DFT results

Calculations on Al1 P1 Ru2 (Cmcm) with r2SCAN yield a states at the Fermi level of 0.26 per eV per atom.
With r2SCAN, we obtain for Al5 Ir4 Rh1 (P4/mmm) a states at the Fermi level of 0.19 per eV per atom.
With r2SCAN, we obtain for Ag2 Ga1 Ge1 La1 (P4/nmm) a states at the Fermi level of 0.37 per eV per atom.
Calculations on Au2 Ba6 P1 (Pnnm) with r2SCAN yield a states at the Fermi level of 0.82 per eV per atom.